r2SCAN+U predicts that SnGeVO₆ [P4₂nm] has a K/G of 1.90, a vl of 8.24 km s⁻¹, a transverse sound velocity of 4.59 km s⁻¹, a mean acoustic wave velocity of 5.11 km s⁻¹, a Debye temperature TD of 697 K and a κph,min of 2.0 W m-1 K-1. r2SCAN+rVV10 gives Li₂Pd(OH)₆·2H₂O [P2₁/c] a hole effective mass at 17° from the c axis of 3.2 m_0 and a hole effective mass at 17° from the normal to the bc plane of 14 m_0. r2SCAN meta-GGA predicts that SnInPd₄Ba₂ [P3̄m1] has a Ba 5d partial density of states at the Fermi level per eV per Ba atom of 0.38, a Pd 4d partial density of states at the Fermi level per eV per Pd atom of 0.23, an In 5s partial density of states at the Fermi level per eV per In atom of 0.055, an In 5p partial density of states at the Fermi level per eV per In atom of 0.55, a Sn 5s partial density of states at the Fermi level per eV per Sn atom of 0.033 and a Sn 5p partial density of states at the Fermi level per eV per Sn atom of 0.77. r2SCAN+U gives VTa₃O₈ [Cm] a ⟨V_Bader⟩(Ta) of 9.9 Å^3, a ⟨V_Bader⟩(V) of 9.7 Å^3 and a ⟨V_Bader⟩(O) of 14.4 Å^3. r2SCAN meta-GGA gives TiZr₄HfSc₂ [P4/mmm] a 3d orbital population per Sc atom (occupied states) of 1.8, an EF-referenced center of mass of the occupied Sc 3d partial DOS of -1.23 eV, a 5d orbital population per Hf atom (occupied states) of 3.0, an EF-referenced center of mass of the occupied Hf 5d partial DOS of -1.33 eV, a 4d orbital population per Zr atom (occupied states) of 3.2 and an EF-referenced center of mass of the occupied Zr 4d partial DOS of -1.28 eV. r2SCAN with spin–orbit coupling gives Y2(SO4)3 [C2/c] a spin-orbit-induced spin splitting in the valence band of 0.00 meV, an α (VB spin splitting) of 0.00 eV Å, a conduction-band spin splitting Δc of 0.00 meV and a conduction band spin splitting parameter αc of 0.00 eV Å. r2SCAN meta-GGA predicts that Mo₂CuBiO₈ [P1] has an elastic constant C44 of 53.4 GPa, an elastic constant C55 of 49.8 GPa, an elastic constant C66 of 48.3 GPa, an elastic constant C14 of 13.2 GPa, an elastic constant C15 of 14.5 GPa and an elastic constant C16 of -8.3 GPa. r2SCAN meta-GGA gives IrCa₃ [Pnma] an unscreened Drude ħω_p of 2.42 eV, a smallest principal Drude plasma energy ħω_p of 2.24 eV, an energy of the lowest plasmon mode of 8.71 eV, a plasmonic quality factor −ε1/ε2 at 633 nm of 0.19, a solar absorptivity of the opaque material of 47 % and a visible light transmission (VLT) through a 10 nm film of 36 %. r2SCAN+rVV10 predicts that C₈H₁₁NO₃S₂ [P1̄] has an electron effective mass m* of 4.40 m_0. r2SCAN+rVV10 gives Ni₂RbTe₃ [P3̄m1] a formation enthalpy of -0.43 eV atom⁻¹. HSE06 hybrid DFT predicts that RbK2BiBr6 [R3] has a calculated Eg^dir of 4.58 eV, a calculated band gap in the presence of spin-orbit coupling of 3.41 eV and a calculated SOC-corrected minimum direct gap of 3.44 eV. r2SCAN meta-GGA predicts that PtTi₂C [R3̄m] has a C_abs/V of a small sphere in water (400–700 nm) of 12 μm²/μm³ and a C_abs/V of a small sphere in water (700–1350 nm) of 6.2 μm²/μm³. r2SCAN+U predicts that NiMn₃Cm₄O₁₂ [P1̄] has an opposite-spin valence band edge below the VBM of 0.89 eV and an energy separation between the spin-up and spin-down conduction band minima of 1.44 eV. r2SCAN meta-GGA predicts that Au₂Ba₈P [C2/m] has a D(EF) with spin-orbit interaction of 0.74 per eV per atom. r2SCAN meta-GGA gives Os₇Er₄Ge₆ [Im3̄m] a D(EF) with spin-orbit interaction of 0.68 per eV per atom. r2SCAN meta-GGA gives YCe₃Li₄Se₈ [R3̄m] an in-plane (ab) electron effective mass of 0.91 m_0 and an electron effective mass along [001] of 0.83 m_0. r2SCAN meta-GGA predicts that Pd₅BaSi₂ [Immm] has a worst-axis ρ0λ of 21.0 ×10⁻¹⁶ Ω m². r2SCAN meta-GGA predicts that Y6Mg5Ga [Cmmm] has an elastic constant C11 of 97.6 GPa, an elastic constant C12 of 5.8 GPa, an elastic constant C13 of 39.8 GPa, an elastic constant C22 of 97.5 GPa, an elastic constant C23 of 37.9 GPa and an elastic constant C33 of 64.6 GPa. r2SCAN meta-GGA gives MoLa₆O₁₂ [R3̄] an electron effective mass m* of 15.00 m_0. r2SCAN meta-GGA gives Al₂Pd₂Ca [I4/mmm] a worst-axis ρ0λ of 21.4 ×10⁻¹⁶ Ω m². r2SCAN+rVV10 shifted to the HSE06 gap predicts that C19H14NP [P-1] has a long-wavelength refractive index of 1.86, a high-frequency relative permittivity of 3.45, a n at 589 nm of 1.92, a long-wavelength birefringence of 0.186, a birefringence value (Δn) at λ = 589 nm of 0.215 and an Abbe number of 18. r2SCAN+rVV10 gives InAlI4 [P21/m] a 5s orbital population per In atom (occupied states) of 2.0, a centroid of the occupied In 5s PDOS (E_VBM = 0) of -2.60 eV, a 5p orbital population per In atom (occupied states) of 0.9, a 3p orbital population per Al atom (occupied states) of 1.7, a 5p orbital population per I atom (occupied states) of 5.2 and a centroid of the occupied I 5p PDOS (E_VBM = 0) of -1.94 eV. HSE06 hybrid DFT gives LiCrSi2O6 [C2/c] a calculated Eg^dir of 5.31 eV. r2SCAN meta-GGA gives Mo₆W₃Nb₂ [C2/m] a calculated band gap in the presence of spin-orbit coupling of 0.00 eV. r2SCAN+rVV10 gives Cs₂SiTe₂S [C2/m] a K/G of 2.04, a vl of 2.21 km s⁻¹, a transverse sound velocity of 1.20 km s⁻¹, a mean acoustic wave velocity of 1.34 km s⁻¹, a Debye temperature TD of 116 K and a κph,min of 0.22 W m-1 K-1. r2SCAN meta-GGA gives BaSr5 [P-62m] a net magnetization of 0.01 μB per atom. r2SCAN meta-GGA gives La2Pd2Ga [Immm] a CIELAB lightness of 78, a redness (a*) of -1, a b* value of 12 and a chroma C* of 12. r2SCAN meta-GGA predicts that Fe2Ni5Pt2 [C2/m] has a magnetic moment at the Fe site of 3.14 Bohr magnetons and a magnetic moment at the Pt site of 0.32 Bohr magnetons. r2SCAN meta-GGA predicts that Cr₄Mo₂Ge₃C₃ [C2/c] has a calculated electronic band gap of 0.00 eV. r2SCAN meta-GGA predicts that Ba2Sr2Au [P4/mmm] (remark: metallic, and in good metals electrons carry most of the heat) has a K/G of 1.95, a vl of 2.63 km s⁻¹, a transverse sound velocity of 1.45 km s⁻¹, a mean acoustic wave velocity of 1.62 km s⁻¹, a Debye temperature TD of 130 K and a κph,min of 0.22 W m-1 K-1. r2SCAN meta-GGA predicts that La3NiGa3Sn2 [P-62m] has a DOS at the Fermi level of 0.59 per eV per atom. HSE06 hybrid DFT predicts that Al₂Ba₅Se₈ [Cmce] has a calculated Eg^dir of 3.16 eV and a calculated band gap in the presence of spin-orbit coupling of 3.11 eV.